With PBEsol at r2SCAN's lattice, we obtain for N on O's site in alpha-quartz SiO2 in P3221 (charge -1, C1 symmetry) an average distance between the defect N atom and 2 neighboring Si atoms of 1.625 Å.